Simulation summary

With PBEsol + Landauer transport, we obtain for cobalt at the Σ5 [001](310) symmetrical tilt grain boundary in fcc copper (substituting for Cu, 4.95 solute atoms per nm²) (remark: the same calculation in r2SCAN missed its lab check on pure metals' clean boundaries; the functionals differ widely on the added resistance; what a magnetic solute adds depends strongly on the functional) a ΔRA relative to the clean boundary of 0.31 fΩ m², a Sharvin-corrected specific resistance of 0.462 fΩ m², a mean electron reflection probability of 34.6 % and a Landauer–Büttiker conductance per unit area of 0.7502 ×10¹⁵ S/m².
Calculations on the first transition state in the aqueous cleavage of the Si-O bond of Si(OH)2-O in the ring Si(OH)2O(Si(OH)2O)3 (a cluster model of SiO2) by HF2⁻ (3 further explicit waters, etchant at 1 mol/L, associative path; at this point: Si-F forms and H transfer) with ωB97M-V/SMD//B3LYP-D4 yield a Si-O WBO (bond to leaving group) of 0.71, an IAO atomic charge at the Si centre of 1.93 e, a q_IAO(leaving O) of -1.02 e and a WBI of the forming Si–F bond of 0.20.
Calculations on Sn_Al in B3 aluminum phosphide (charge +1, no free-carrier scattering, 1e20 defects/cm³, 300 K, relaxation-time approximation) with HSE06 (partly with r²SCAN force constants) + T-matrix and Boltzmann transport (remark: the same calculation in r2SCAN missed its lab check on dopants that give free carriers; the defect's scattering is probably a little low) yield a frequency below which phonons contribute 50% of κL of 3.8 THz and a phonon mean free path at 50% cumulative thermal conductivity of 76 nm.
Calculations on the reaction BuCCH → C6H9* + H* (by C-H scission; BuCCH = 1-hexyne) on clean (0001) facet of Ru (1.01 nm² cell) with rev-vdW-DF2//r²SCAN+rVV10 (remark: not checked against measurements) yield an energy change of reaction from isolated reactants to adsorbed products of -3.42 eV.
With DFT-r2SCAN, we obtain for GaN (space group P63mc) doped with 2.7×10²¹ cm⁻³ Se (6.25% of the N sublattice) (periodic array of neutral dopants, at the undoped r2SCAN lattice, no spin-orbit coupling) (remark: not checked against measurements; its carriers are neither clearly free nor bound) a doping-induced shift of the lowest VBM-derived level of -0.352 eV, a lowest-sublevel spectral weight of the split valence band edge Ev of 35 %, a ΔE on doping of the 2nd-lowest split VBM level of 0.249 eV and a VBM spectral weight (second split component from the bottom) of 59 %.
Calculations on Brᵢ diffusion in monoclinic gallium(III) oxide (path: the lowest for long-range travel along one line, charge +1) with DFT-HSE06 (remark: not checked against measurements) yield a lowest principal value of the elastic dipole difference, saddle point minus orientation-averaged ground state (positive = expansive) of -10.3 eV, a ΔP2 (ΔP1 ≤ ΔP2 ≤ ΔP3), principal values of the saddle-point elastic dipole minus the orientation-averaged ground-state dipole, positive = expansive of -5.9 eV and a highest principal value of the activation elastic dipole tensor (saddle point minus orientation-averaged ground state, positive for expansion) of 3.4 eV.
Calculations on the reaction CH2C(O)CCHCHC* + O* → CHC(O)CCHCHC* + OH* on Rh(211) with RPBE//rev-vdW-DF2 (remark: not checked against measurements) yield a reaction energy with each species adsorbed separately of 0.04 eV.
Calculations on an O atom (bonded to 2 Ga and 1 Zn; 3.01 Å from the defect) at an O vacancy holding one H (charge -1; as H on metal; the missing O was bonded to 2 In and 1 Ga; nearest metals Zn at 1.7 Å, In at 2.0 Å, In at 2.5 Å, Zn at 3.0 Å and Ga at 3.5 Å) in a-InGaZnO₄ obtained at a quenching rate of 270 K ps⁻¹ with DFT-r2SCAN (remark: such values missed their lab check; a learned potential made the glass; it may ionize in a larger cell; metals trap two of the electrons, and in HSE06 such forms are almost never as stable as charge +1; the sign means little, as η is near 1) yield a C_Q (e²qQ/h) of ¹⁷O of 3.12 MHz and an asymmetry ηQ of the quadrupole coupling tensor of 0.96.
With DFT-r2SCAN, we obtain for an extra C atom in amorphous Ru50Ta50 (in one cell, at the highest saddle of the easiest endless path, with nearby atoms Ru 2.01, Ta 2.09, Ta 2.10, Ta 2.12, Ru 2.31 Å away, without zero-point energy) (remark: not checked against measurements; for H in metallic glasses such barriers are mostly above the measured ones; a learned potential made the glass) an activation energy of permeation (per atom, from diamond) of 1.02 eV and a diffusion barrier of 2.05 eV.
With optB88-vdW//rev-vdW-DF2, we obtain for SiHCH₃(ads) → SiCH₃(ads) + H(ads) on the Mo(110) surface (remark: not checked against measurements) a reaction energy with each species adsorbed separately of -0.38 eV.
Calculations on SiH₃Br(a) → SiH₂Br(a) + H(a) on the Si-terminated (101̄2) face of TaSi₂ with optB88-vdW//rev-vdW-DF2 (remark: not checked against measurements) yield a reaction energy with each species adsorbed separately of -0.78 eV.
Calculations on the gas-phase dissociation CH2=CHCN⁻ → C2H3 + CN⁻ (parent molecule: acrylonitrile) with ωB97M-V//ωB97X-D3(BJ) (remark: not checked against measurements; more diffuse functions might bind the anion more; the ion is at best metastable; a dipole-bound anion wouldn't show in this basis) yield a fragmentation energy at 0 K of 1.70 eV.
With PBEsol on r²SCAN+rVV10 geometries, we obtain for La in place of Hf at the 180° domain wall on (100) in polar orthorhombic (Pca21) HfO2 (with the tetragonal pattern kept and the polar layers in register, charge -1, defect at (0, 0, 0) of the non-polar parent's cell, one defect per 51 Å² of wall) (remark: not checked against measurements; uncorrected for its images' field, which can attract the wall) an abs(E_domain 1 − E_domain 2) of the defect of 0.007 eV.
With transition-state theory on rev-vdW-DF2//r²SCAN+rVV10, we obtain for the reaction O-H* + Hf(MeCp)2Me(OMe) → O-Hf(MeCp)2Me* + MeOH (Hf(MeCp)2Me(OMe) = methoxo(methyl)bis(methylcyclopentadienyl)hafnium) at a full inhibitor layer of (dimethylamino)trimethylsilane (bound by SiMe3(NMe2) + H* → SiC3H9* + C2H7N; 2.8 per nm²), less one molecule per cell, on amorphous SiO2 with 4.1 OH per nm² (1.45 nm² cell, gas at 10 Pa) (remark: not checked against measurements; one patch of a glass that a learned potential made; the separated products may be too high; the slab has a lower form; with estimated vibrations) an Ea for desorption of the gaseous product (Arrhenius, 250 °C) of 0.46 eV and a decadic logarithm of the rate constant for release of the gaseous product from the surface in s⁻¹ at 250 °C of 12.3.
Calculations on a surface Hf atom (bonded to 4 O and 4 F; 2.4 Å below the adsorbate-free surface's top heavy atom; one of 3 alike) beside intact adsorbed SiMe3(NMe2) on fluorinated monoclinic HfO2(-111), with 18.3 F per nm² (coverage 0.76 per nm²) with r²SCAN+rVV10 (remark: the surface is metastable, as it has a lower form; a bond of the surface opens) yield a shortest Hf-O bond distance of 2.03 angstrom, a maximum Hf–O bond length of 2.17 angstrom, a shortest Hf-F bond distance of 2.07 angstrom and a maximum Hf–F bond length of 2.27 angstrom.
With DFT-r2SCAN, we obtain for aluminum (Al) [Fm3̄m, no. 225] (in shear on (001) along [110], other stresses relaxed) a strain perpendicular to the slip plane at a shear strain of 1.4% of 0.0 %, a strain perpendicular to the slip plane at a shear strain of 3.5% of 0.2 %, a strain perpendicular to the slip plane at a shear strain of 7% of 0.6 %, a strain perpendicular to the slip plane at a shear strain of 10.5% of 1.3 %, a strain perpendicular to the slip plane at a shear strain of 14% of 2.4 % and a strain perpendicular to the slip plane at a shear strain of 17.5% of 3.6 %.
With r²SCAN+rVV10, we obtain for the band of the rock of CH3 bonded to C (mixed with the C-C stretch of CH3 bonded to C; rock of CH3 bonded to N; the 4th highest in wavenumber of 4 such; 2 modes per cell) at the reacting site after the step Hf(NEtMe)4 → Hf(NEtMe)3* + NEtMe* on bare p(2x2) Si(100) slab with buckled Si–Si dimers (1.2 nm² cell) (remark: the product may have lower forms) a contrib. of named motion to band of 20 %.
Calculations on N on O's site in amorphous In-Ga oxide (In:Ga = 3:1) (at an O site originally bonded to Ga at 1.84 Å, Ga at 1.98 Å, In at 2.24 Å, In at 2.43 Å) with HSE06 (relaxed in HSE06) (remark: a learned potential made the glass; not checked against measurements, and a related check on crystals missed; the RPA puts such levels lower in energy; one site in one model) yield a (-1/+1) defect level below the bottom of the conduction band of 0.31 eV.
With DFT-HSE06, we obtain for an O vacancy near the interface of amorphous SiO2 on amorphous InGaZnO4 (model 2) (3.4 Å into the amorphous InGaZnO4 from interface 2, at a site bonded to 1 Ga + 1 In + 1 Zn) (remark: one site in one model; a metastable level; the glass itself may hold the carrier; includes a wider rearrangement of the stack; a lower structure may be missing; this method missed its lab check) a (+2/+1) charge transition level above the a-InGaZnO₄ VBM of 2.45 eV, a depth of the (+2/+1) defect level below the conduction band edge of amorphous InGaZnO₄ of 0.17 eV, a (+2/+1) charge transition level above the a-SiO₂ VBM of 3.19 eV and a depth of the (+2/+1) defect level below the conduction band edge of amorphous SiO₂ of 4.28 eV.
With r²SCAN + spin-orbit coupling + Boltzmann transport with a constant mean free path, we obtain for IrYGe [Pnma, no. 62] (r2SCAN structure, axes b < a < c) (remark: not checked against measurements) a relative resistivity change in a transverse magnetic field (orbital effect, averaged over three axes, B times mean free path of 100 T nm) of 0.98 %, a relative resistivity change in a transverse magnetic field (orbital effect, averaged over three axes, B times mean free path of 1000 T nm) of 33 %, a three-axis-averaged longitudinal orbital magnetoresistance at Bλ = 100 T·nm of 0.30 % and a three-axis-averaged longitudinal orbital magnetoresistance at Bλ = 1000 T·nm of 9.4 %.
With ωB97M-V//ωB97X-D3(BJ), we obtain for gaseous NiF2 (name: nickel difluoride) a proportion of Ni 3d character in the vertically ionised molecular orbital of 63 %, a proportion of Ni 4s character in the vertically ionised molecular orbital of 20 %, a proportion of F 2p character in the vertically ionised molecular orbital of 16 % and a √⟨r²⟩ of the orbital emptied upon vertical ionization of 1.1 angstrom.
With r²SCAN with semicore states, we obtain for an O atom (bonded to 4 In at 2.08 to 2.31 Å) (the lower in coupling of 2 such) in amorphous In-Ga-Zn oxide (In:Ga:Zn = 5:1:3) (defect-free, quenched sample 3) (remark: such values missed their lab check; a learned potential made the glass; the sign means little, as η is near 1) a C_Q (e²qQ/h) of ¹⁷O of 2.47 MHz.
With rev-vdW-DF2, we obtain for As in place of one Mo atom 3.1 Å below the Si-terminated tetragonal MoSi2(112) surface (As relaxes off the site) (remark: this method missed its lab check on pure metals) a substitution energy of As for Mo (As referenced to gas-phase AsH₃ minus 3/2 H₂, Mo to solid Mo) of 3.06 eV and a ΔE_seg (this site minus the equivalent site at 5.0 Å depth) of -0.81 eV.
With rev-vdW-DF2 on r²SCAN+rVV10 geometries, we obtain for single Rh atom on unsupported graphene with a six-carbon pore, one hexagon in size, whose 6 pore-edge atoms are substituted by O (remark: not checked against measurements) an energy barrier for passing through the monolayer from the landing site of 1.70 eV.
Calculations on Fe_Ga in alpha-gallium nitride (neutral, 5 unpaired electrons, 1e20 defects/cm³, averaged over directions) with PBEsol (partly with r²SCAN force constants) + T-matrix and Boltzmann transport (remark: the same calculation in r2SCAN missed its lab check; leaves out scattering by the defect's spin or reorientation) yield a κph at T = 200 K of 321 W m-1 K-1, a κph at T = 400 K of 145 W m-1 K-1 and a κph at T = 600 K of 91.8 W m-1 K-1.
Calculations on Osᵢ in AlOs [Pm3̄m, no. 221] with RPBE + transition-state theory with r²SCAN vibrations (remark: the same calculation in r2SCAN missed its lab check on diffusion in compounds; uses lower magnetic states in which it wasn't relaxed) yield a log10(D_defect / cm² s⁻¹) at 300 °C of -4.8.
Calculations on Sn₃ZnZr₅ [P6₃/mcm, no. 193] (r2SCAN structure) with PBEsol + Boltzmann transport with a constant mean free path (remark: not checked against measurements) yield a relative resistivity change in a transverse magnetic field (orbital effect, averaged over three axes, B times mean free path of 100 T nm) of 3.1 %, a relative resistivity change in a transverse magnetic field (orbital effect, averaged over three axes, B times mean free path of 1000 T nm) of 71 %, a three-axis-averaged longitudinal orbital magnetoresistance at Bλ = 100 T·nm of 1.8 % and a three-axis-averaged longitudinal orbital magnetoresistance at Bλ = 1000 T·nm of 31 %.
With r²SCAN+rVV10 with PBEsol's Born charges and ε∞, we obtain for Te-substituted anatase TiO₂ (2 Te on Ti sites per 8 formula units) (one quasi-random cell, stress-free, space group P-1, the ideal anatase cell's axes a ≤ b, single domain at 0 K and fixed strain) (remark: this method missed its lab check) a c-axis large-signal dielectric constant κ for a ±1 MV/cm field swing of 49.1, a c-axis induced polarization at E = 1 MV/cm of 4.26 μC/cm² and an energy stored per unit volume in a 1 MV/cm field parallel to c of 2.12 J/cm³.
With DFT-HSE06, we obtain for Te_O in monoclinic zirconium dioxide [P2₁/c, no. 14] (on the O site with 3 Zr neighbours at a mean 2.09 Å, net spin 0 μB at charge +2 and 1 μB at charge +1, in a metastable form at charge +1) (remark: it has rearranged away from the named sites; one charge is never the lowest (negative U); the host also self-traps holes; such energies were too low in their lab check) a vertical luminescence energy for valence-band hole capture, initial defect charge +1 of 1.83 eV and a vertical photoionization energy for hole emission from charge state +2 of 4.88 eV.
With r²SCAN+rVV10, we obtain for SiH2(NEt2)2 adsorbed on bare MgO(100) (coverage 0.57 per nm², intact) a shortest N(adsorbate)-Mg(surface) bond length of 2.43 angstrom, a shortest H(adsorbate)-Mg(surface) bond length of 2.02 angstrom, a shortest Si(adsorbate)-O(surface) bond length of 1.73 angstrom, a maximum change in Si–N bond length upon adsorption of 0.096 angstrom, a maximum change in Si–H bond length upon adsorption of 0.070 angstrom and a maximum change in C–N bond length upon adsorption of 0.023 angstrom.
With r²SCAN with HSE06 band edges, we obtain for Ru_Al in Al₇ScN₈ [Cm, no. 8] (an ordered alloy, on the 2a site with 4 N neighbours at a mean 1.91 Å) (remark: less sure for a partly filled d or f shell; the host's gap may be too narrow) a (-2/-1) defect level above the top of the valence band of 3.97 eV and a (-2/-1) defect level below the bottom of the conduction band of 1.38 eV.
With PBEsol on HSE06 geometries, we obtain for Cu_Hf in HZO (HfZrO₄) [Pc, no. 7] (polar orthorhombic phase, Hf and Zr in alternate (001) planes, charge +2, spin 3/2, about C1 symmetry, nucleus: Zr with 7 O at 2.02 to 2.27 Å, 4.8 Å from the atom with the most spin) (remark: hardly checked against measurements for such a metal; a lower, rearranged state exists; the isotropic part lacks core polarization) an anisotropic component (A∥ − A_iso)/2 of the ⁹¹Zr hyperfine tensor of -0.09 MHz.